Simulation summary

We ran MACE-MPA-0 (machine-learned potential) on BaGeO2S in P4/mmm and found that its Hill shear modulus is 54.10 GPa, its E_Hill is 136.8 GPa, its elastic stiffness constant C11 is 150.8 GPa, its elastic stiffness constant C12 is 107.8 GPa, its elastic stiffness constant C13 is 45.38 GPa and its elastic stiffness constant C33 is 175.3 GPa.
When PtNbS4 in C2/m (at 1 GPa) is calculated with PBE+D3(BJ), the volume is 18 A^3/atom.
When W3ZrS4Te4 in P3m1 is calculated with r²SCAN+D3(BJ), the volume is 22 A^3/atom.
We ran PET-OMAD-S (machine-learned potential) on Cd3SeTe2 in P-3m1 and found that its volume is 25 A^3/atom.
When polar orthorhombic HfO2 in Pca2_1 (+0.75% biaxial strain in the (001) plane) is calculated with PBE, the conduction-band effective mass is 1.94 m₀.
We ran LDA on Zn4P3 in R-3m and found that its volume is 15 A^3/atom.
We ran PBE on Na3As-type K3As in P6_3/mmc and found that its cell parameter a is 5.865 angstrom, its lattice constant c is 10.38 angstrom, its mass density is 2.064 g/cm^3 and its average nearest-neighbor distance ⟨dNN⟩ is 3.400 angstrom. Measurements on K3As (P63/mmc) find a = 5.782, c = 10.222 Å (Na3As type) and a density of 2.14 g/cm³ (hexagonal, calculated density).
We ran LAK on Sn in Cmmm and found that its density of electronic states g(E) within roughly 0.2 eV on either side of the Fermi level is 0.494 states/eV per atom and its ⟨vF⟩ is 14.16 10⁵ m/s.
We ran PET-OMat-S (machine-learned potential) on Nb3Sb in Pm-3n (+1% biaxial strain in the (111) plane) and found that its energy difference ΔE with respect to the unstrained lattice is 2.114 meV atom⁻¹ and its mean in-plane normal stress in the tension-positive convention is 1.835 GPa.
When In3AsSb2 in P3m1 (+1.5% biaxial strain in the (0001) plane) is calculated with PBEsol, the energy difference ΔE with respect to the unstrained lattice is 4.117 meV atom⁻¹ and the mean in-plane normal stress in the tension-positive convention is 1.324 GPa.
We ran HSE06 on a sheet of HfSeTe (on the lattice of VSeTe) (remark: doubtful: this k-mesh is coarse for a metal) and found that its work function φ is 5.0 eV.
When Ta5NbN6 in Cm (at 20 GPa) is calculated with r²SCAN, the longest Nb–X distance (X = first-shell neighbor) is 2.137 angstrom and the relative change in volume ΔV/V0 is -5.406 %.
We ran PBE+D3(BJ) on In4TeSe2S in P3m1 and found that its cell parameter a is 4.071 angstrom, its lattice constant c is 16.76 angstrom, its mass density is 5.362 g/cm^3 and its average nearest-neighbor distance ⟨dNN⟩ is 2.679 angstrom.
When GaIn5P2Sb4 in Cm (+1% biaxial strain in the (001) plane) is calculated with PET-MAD-S 1.6+D3(BJ) (machine-learned potential), the volume is 31 A^3/atom.
When ZnSiO3 in Ibam (-1% uniaxial strain along [010]) is calculated with PBEsol, the cell parameter a is 9.435 angstrom, the b is 10.81 angstrom, the lattice constant c is 5.507 angstrom, the mass density is 3.346 g/cm^3, the average nearest-neighbor distance ⟨dNN⟩ is 1.691 angstrom and the smallest first-neighbour distance of oxygen is 1.628 angstrom. In experiments on unstrained ZnSiO3 (ilmenite, R-3), the density is 5.253 g/cm³ (X-ray density, powder X-ray diffraction).
When AlGaZnO4 in R3m (+2.25% shear strain between [11-20] and [1-100]) is calculated with PBEsol (remark: doubtful), the hole conductivity effective mass (directional harmonic mean) is 1.260 m₀.